Calculated properties

- BiAuCaBa [F-43m]: DFT-PBEsol (remark: doubtful) total (electronic + ionic) dielectric constant 49
- kesterite copper magnesium tin sulfide: DFT-PBEsol atomic volume 20 Å³ per atom
- Al5CuTi2 [P4/mmm]: PET-OMAD-S (machine-learned potential) atomic volume 15 Å³ per atom
- Pd2Cu [I4/mmm]: DFT-r2SCAN elastic Debye temperature θD 313.9 K
- In3Ga3NAs5 [Pmm2]: DFT-r2SCAN D(E) averaged from about 0.4 eV below to about 0.4 eV above EF 0.044 states/eV per atom
- NiO (nickel oxide) [R-3m]: DFT-PBEsol cell length a 2.923 Å, unit-cell parameter c 7.087 Å, mass per unit volume 7.096 g/cm³, average nearest-neighbour interatomic distance 2.060 Å, minimum distance from Ni to its nearest neighbors 2.060 Å, distance from Ni to its farthest first-shell neighbor 2.060 Å [experiment: a = 4.18 Å (NaCl type, rhombohedrally distorted), density 6.79 g/cm³ (trigonal, 296 K, X-ray density)]
- Pt3TeS3Se2 [P3m1]: HSE06+D3(BJ) D(E) averaged from about 0.2 eV below to about 0.2 eV above EF 0.136 states/eV per atom
- InAgTe2O8 [C2/m], +3% biaxial strain in the (001) plane: DFT-HSE06 (remark: without LO-TO splitting) highest Γ-point phonon frequency 865 cm⁻¹